With HSE06 ΔSCF on r²SCAN+rVV10 geometries, we obtain for a surface O atom (bonded to 3 La; 1.0 Å below the adsorbate-free surface's top heavy atom) beside the adsorbed product of the step O-H* + ZnEt2 → O-ZnEt* + C2H6 on hydroxylated hexagonal La2O3(0001), with 10.0 OH per nm² (coverage 0.83 per nm²) (remark: its lab check passed, but had no case like this; one of several forms of this termination; the surface is metastable, as it has a lower form; the substrate's O line converged slowly; the product may have lower forms; a little less sure, as it converged slowly) an O 1s core-level shift with respect to the substrate line of -0.17 eV.